First-principles data

* Ru4IrNi (P3m1): DFT-HSE06 D(E) averaged from about 0.2 eV below to about 0.2 eV above E_F 0.655 states/eV per atom
* Mn3Si (Pm-3m): TM heat of formation -0.34 eV atom⁻¹ [experiment: Mn3Si (Fm-3m): formation enthalpy = -25.6 kcal/mol (298 K)]